First-principles data

TlHF2 (I4/mcm, no. 140) by r2SCAN+rVV10 → mean atomic volume 14.8 Å^3/atom
Ir2CuAl (Fm-3m, no. 225) by DFT (r2SCAN) → mean atomic volume 13.2 Å^3/atom